With HISS, we obtain for C_i near the nitrided SiO2/4H-SiC(11-20) interface (0.9 Å into the 4H-SiC from interface 2, bonded to 1 O at charge +2, bonded to 1 N + 3 Si at charge -2) (remark: one site in one model; includes a wider rearrangement of the stack; the same calculation in HSE06 missed its lab check) a (-1/-2) charge transition level above the VBM of 4H-SiC of 3.64 eV.